Formula & Symmetry & Functional & Result \\
\hline
Ac$_{3}$Ru$_{2}$O$_{10}$ & C2/m & r²SCAN & ⟨q$_{Bader}$⟩(Ac) 2.35 e; ⟨q$_{Bader}$⟩(Ru) 2.08 e; ⟨q$_{Bader}$⟩(O) -1.12 e \\
Mg$_{5}$NbRh$_{6}$ & Cmmm & r²SCAN & ε″ (interband, 3 eV) 15; ε″ (interband, 5 eV) 7.5 \\
K$_{2}$CeBiS$_{4}$ & P2/m & r2SCAN+rVV10 shifted to the HSE06 gap & long-wavelength refractive index 2.21; high-frequency dielectric constant 4.88; n at 589 nm 2.29; long-wavelength refractive-index anisotropy 0.156; birefringence (λ = 589 nm) 0.186; constringence 20 \\
Ba$_{5}$Cu$_{2}$S$_{6}$ & Pbam & r2SCAN+rVV10 shifted to the HSE06 gap & calculated offset of the absorption onset above the band gap 0.40 eV; photon energy at which the direct absorption coefficient reaches 10 μm⁻¹ 3.47 eV; α$_{dir}$(589 nm) 0.16 per μm; maximum theoretical PV efficiency for a 0.5-micrometer-thick absorber (direct absorption only) 12.6 % \\